Calculated properties

formula, symmetry, functional, E_f [eV/atom]
monoclinic Ga2 Ge1 S4, C2/m, r2SCAN meta-GGA, -0.48
hexagonal Ca1 Ge4 Rh6, P-6m2, r2SCAN meta-GGA, -0.70
tetragonal Cd4 Mn1 Se1 Te4, I-4, r²SCAN+rVV10, -0.56
monoclinic H1 Ir1 O3, C2/c, r2SCAN meta-GGA, -0.81
orthorhombic La3 Ni1 Si3, Imm2, r2SCAN meta-GGA, -0.77
tetragonal Ag6 Ge1 O8 Se1, I41/amd, r2SCAN meta-GGA, -0.65
monoclinic Hf1 Ni3 Si2, C2/m, r2SCAN meta-GGA, -0.73
orthorhombic Co2Ge (dicobalt germanide), Pnma, r2SCAN meta-GGA, 0.01
tetragonal Ba1 Ca2 Li1, P4mm, r2SCAN meta-GGA, 0.02
tetragonal Mg2GeO4 (magnesium orthogermanate), P4122, r2SCAN meta-GGA, -2.54
orthorhombic In16 O40 Pb7 Zr1, Fmm2, r2SCAN meta-GGA, -1.60
cubic Ta (tantalum), Im-3m, r2SCAN meta-GGA, 0.00